DFT results

We ran DFT-HSE06 on monoclinic In6AlSb7 (Cm) and found that its calculated max. energy gap near EF is 0.477 eV and its calculated E_gap (HOMO-LUMO) is 0.477 eV.
When Cl substituting for O (next to 1 Cr) in CrIn2SbO8 (Cmmm) (1 in 16) is calculated with HSE12 (remark: doubtful: the step to a band edge, which was taken from another method's bands, may not hold here), the calculated max. energy gap near EF is 1.799 eV and the calculated E_gap (HOMO-LUMO) is 1.799 eV.